Computed values

bare Ru(0001) surface, reaction Ru(EtCp)2 → C14H17Ru* + H* (by C-H scission; Ru(EtCp)2 = bis(ethylcyclopentadienyl)ruthenium) at a full inhibitor layer of pentanenitrile (bound by BuCN → C5H8N* + ½ H2; 2.5 per nm²), 1.57 nm² cell / optB88-vdW//r2SCAN+rVV10 (remark: not checked against measurements) / reaction energy (from the separated reactants to the adsorbed products) -0.29 eV
the reaction C2* → 2 C* on Mo(321) / rev-vdW-DF2 (remark: not checked against measurements) / reaction energy (each species adsorbed separately) 0.30 eV
reaction Rh(acac)2* + O* → Rh(acac)* + CH3C(O)2CHC(CH3)O* on Rh(111), acac: acetylacetonate / rev-vdW-DF2 (remark: this method puts whole depositions too far uphill) / reaction energy (each species adsorbed separately) 1.70 eV
bond scission of adsorbed H₂O that gives OH* and H* on iridium (211) / RPBE//rev-vdW-DF2 (remark: not checked against measurements) / reaction energy (each species adsorbed separately) -0.65 eV
amorphous SiO₂ surface bearing 4.1 OH groups per nm², reaction O-[C3H9Si]* + Mo(NtBu)2(NMe2)2 → O-Mo(NtBu)2(NMe2)* + [C3H9Si]NMe2 (Mo(NtBu)2(NMe2)2 = bis(tert-butylimido)bis(dimethylamido)molybdenum) at a full inhibitor layer of (dimethylamino)trimethylsilane (bound by SiMe3(NMe2) + H* → SiC3H9* + C2H7N; 2.8 per nm²), less one molecule per cell,, 1.45 nm² cell / optB88-vdW//r2SCAN+rVV10 (remark: not checked against measurements; one patch of a glass that a learned potential made; the slab has a lower form) / reaction energy (from the separated reactants to the adsorbed products) 0.69 eV / reaction energy (from the separated reactants to the separated products) 0.33 eV
bare W(110) surface, reaction CH3O3S* + H2O → MeSO3H + OH* at a full inhibitor layer of methanesulfonic acid (bound by MeSO3H → CH3SO3* + ½ H2; 6.1 per nm²), 1.48 nm² cell / r2SCAN+rVV10 (remark: this method missed its lab check on layers' densities and losses) / reaction energy (from the separated reactants to the adsorbed products) 0.38 eV / reaction energy (from the separated reactants to the separated products) 0.71 eV / desorption energy of the gaseous product 0.33 eV